Computed values

NbAl12(001) in Im-3, #204 (d_slab = 11.4 Å) was studied in optB88-vdW (remark: doubtful: it includes the strain energy of another functional's geometry), where its surface energy per unit area equals 1.05 J/m².